{"formula": "α-Al2O3", "sg": "R-3c", "case": "Ge on Al's site, net spin 1 μB at charge -2 and 0 μB at charge -3", "xc": "DD-r2SCAN", "remark": "one charge is never the lowest (negative U)", "mass-weighted structural difference ΔQ = (Σ m_i ΔR_i²)^½ between charge states -2 and -3 [amu^½ Å]": 3.62, "maximum ionic displacement between the -2 and -3 charge states [Å]": 0.62}
{"formula": "4H-SiC", "case": "complex formed by a C-on-Si antisite and a F-on-C substitution (C_{Si}–F_{C}), Si_h–C_k site pair, total magnetization 1 μ_B (q = +2) and 0 μ_B (q = +1)", "xc": "r2SCAN", "remark": "may be a broken-symmetry spin state", "mass-weighted structural difference ΔQ = (Σ m_i ΔR_i²)^½ between charge states +2 and +1 [amu^½ Å]": 3.15, "maximum ionic displacement between the +2 and +1 charge states [Å]": 0.63}
{"formula": "hafnium oxide HfO2", "sg": "Pca21", "case": "W-on-Hf substitution (W_{Hf}), μ_tot(q = -5) = 1 μB, μ_tot(q = -6) = 0 μB", "xc": "HSE06", "remark": "one charge is never the lowest (negative U); the same atoms are lower as another defect; an unsure charge correction", "mass-weighted structural difference ΔQ = (Σ m_i ΔR_i²)^½ between charge states -5 and -6 [amu^½ Å]": 7.54, "maximum ionic displacement between the -5 and -6 charge states [Å]": 0.48}
{"formula": "Si", "case": "complex formed by a substitutional Zn dopant and the O interstitial (Zn_{Si}–O_{i}), μ_tot(q = -1) = 1 μB, μ_tot(q = -2) = 0 μB", "xc": "DD-r2SCAN", "remark": "the pair isn't bound at some charges", "mass-weighted structural difference ΔQ = (Σ m_i ΔR_i²)^½ between charge states -1 and -2 [amu^½ Å]": 4.33, "maximum ionic displacement between the -1 and -2 charge states [Å]": 0.84}